Within GGA-PBEsol, monoclinic PbSc2ZrO6 in P21/c, #14 is found to have a mean distance from the Pb site to its 4 nearest neighbours of 2.382 Å.
HfPbSi4N8 in Pm was studied in GGA-PBEsol, where its mean distance from the Pb site to its 4 nearest neighbours equals 2.126 Å.
monoclinic PbZn3Se2Te2 in Pm, #6 was studied in r²SCAN, where its mean distance from the Pb site to its 4 nearest neighbours equals 3.063 Å.
Cd5Pb3Te8 in Cm was studied in GGA-PBE, where its mean distance from the Pb site to its 4 nearest neighbours equals 3.176 Å.
Within r²SCAN, monoclinic Pb6Se3TeS2 in P2, #3 is found to have a mean distance from the Pb site to its 4 nearest neighbours of 3.038 Å.
Within GGA-PBEsol, monoclinic PbLa2ZrO6 in P21/c, #14 is found to have a mean distance from the Pb site to its 4 nearest neighbours of 2.403 Å.
Within r²SCAN, monoclinic ordered PbGe0.25Sn0.75 in P2, #3 is found to have a mean distance from the Pb site to its 4 nearest neighbours of 2.927 Å.
Within GGA-PBEsol, monoclinic Pb3HgSe4 in Pm, #6 is found to have a mean distance from the Pb site to its 4 nearest neighbours of 2.942 Å.
monoclinic PbSi5C5Sn in Cm, #8 was studied in GGA-PBEsol, where its mean distance from the Pb site to its 4 nearest neighbours equals 2.506 Å.
monoclinic Pb2Zn2Se3Te in Pm, #6 was studied in GGA-PBEsol, where its mean distance from the Pb site to its 4 nearest neighbours equals 3.003 Å.
monoclinic Cd5PbS6 in Cm, #8 was studied in r²SCAN, where its mean distance from the Pb site to its 4 nearest neighbours equals 2.818 Å.
monoclinic ordered Sn2.5Ge1.5Pb in Cm, #8 was studied in GGA-PBE, where its mean distance from the Pb site to its 4 nearest neighbours equals 2.875 Å.